PET-OMat-S (machine-learned potential) gives Ge on the Fe site (Ge_Fe) in L21 Co2FeAl (substitution level 1/8) a substitution energy of -0.02 eV. r²SCAN gives CaF2-type nickel disilicide a lattice constant a of 5.380 Å. As measured, NiSi2 (Fm-3m) has a = 5.41 Å (C1 (CaF2 type)). r²SCAN gives a neutral Ge interstitial in Ge2Si5 (I-4m2) (70-atom cell, Ge-rich) (remark: doubtful) a formation energy of 4.34 eV. optPBE-vdW predicts that a neutral vacant vanadium site (Va_V) in YV2Al4 (I4/mmm, #139) (28-atom supercell, referenced to the pure elements) (remark: doubtful: it includes the strain energy of another functional's geometry) has a formation energy of 2.36 eV.